Simulation summary

[r²SCAN+D3(BJ)] Al2TeSeS3 (Cm): density ρ = 3.516 g/cc, nearest-neighbor distance averaged over all atoms = 2.383 Å, lattice parameter along the a axis = 12.79 Å, unit-cell edge length b = 3.689 Å, unit-cell edge length c = 8.833 Å, cell angle beta (conventional cell) = 126.0 deg
[DFT-HSE06] lithium tantalum bismuth oxide Li12Ta3BiO16 (R3m): density ρ = 5.951 g/cc, nearest-neighbor distance averaged over all atoms = 1.974 Å, lattice parameter along the a axis = 11.95 Å, unit-cell edge length c = 7.383 Å, mean bond length at the Bi site for 6-fold coordination = 2.091 Å, mean bond length at the Ta site for 6-fold coordination = 2.016 Å
[DFT-HSE06] Ru2SbAsS2 (P2_1): density ρ = 7.500 g/cc, nearest-neighbor distance averaged over all atoms = 2.356 Å, lattice parameter along the a axis = 6.041 Å, unit-cell edge length b = 6.032 Å, unit-cell edge length c = 6.091 Å, cell angle beta (conventional cell) = 112.5 deg
[DFT-HSE06] lanthanum lutetium niobium oxide LaLu2NbO7 (Cmcm): density ρ = 7.867 g/cc, nearest-neighbor distance averaged over all atoms = 2.078 Å, lattice parameter along the a axis = 10.51 Å, unit-cell edge length b = 7.399 Å, unit-cell edge length c = 7.529 Å, mean bond length at the La site for 4-fold coordination = 2.416 Å